With PET-OMAD-S (machine-learned potential), we obtain for Cd3Zn5S4Se4 (P3m1) a C44 of 19.46 GPa, a Poisson's ratio (Voigt–Reuss–Hill average) of 0.333, a polycrystalline longitudinal sound velocity of 4.293 km s⁻¹, a v_t (polycrystal) of 2.148 km s⁻¹ and a Θ_D (elastic) of 253.0 K.
With LDA, we obtain for YRu3AlSn (P63/mmc) (+3.6% biaxial strain in the (0001) plane) an average DOS within approximately ±0.4 eV of the Fermi level of 1.148 states/eV per atom.
Calculations on FeSb2O6 (P-31m, trigonal) (P-31m ordered phase, 33% dissimilar pairs) with HSE06 yield a calculated bandgap of 0.00 eV.
Calculations on V6WSi (Pm-3, cubic) with PBEsol+DMFT yield a long-time d-shell moment in the paramagnet (maximum over sites) of 0.165 μ_B, a largest unscreened (instantaneous) d-shell local moment of 1.866 μ_B and a quasiparticle mass renormalization of 1.226.
Calculations on CaGaNO (Pca21, orthorhombic) with mBJ yield a calculated smallest valence-to-conduction band gap at the same k-point of 3.686 eV.
With PBEsol, we obtain for Ni3Fe (Pmmn, orthorhombic) a d_max from Ni to its first coordination shell of 2.487 Å.
Calculations on Na3TeF (Pm-3m, cubic) (biaxial ε_∥ = +0.5%, (001) plane) with HSE06 yield a calculated bandgap of 3.05 eV.
With MACE-MPA-0 (machine-learned potential), we obtain for PdCu2Te6 (P-31m) (+1% biaxial strain in the (0001) plane) a volume per atom of 24.5 Å³ per atom.
Calculations on Ta6Ni7 (R-3m) with r2SCAN yield a volume per atom of 13.6 Å³ per atom.
With HSE06, we obtain for Rb2KAs (P63/mmc) a ΔE_f of -0.33 eV/atom.
Calculations on ScNi2Ga7 (I4/mmm, tetragonal) with PBEsol+DMFT yield a long-time d-shell moment in the paramagnet (maximum over sites) of 0.030 μ_B, a largest unscreened (instantaneous) d-shell local moment of 0.975 μ_B and a quasiparticle mass renormalization of 1.054.
With PBEsol, we obtain for a sheet of CoI2 (on the lattice of CdI2) (remark: doubtful: the gap is so narrow that the bands may be inverted) a harmonic mean of the directional hole effective masses of 2.871 m₀.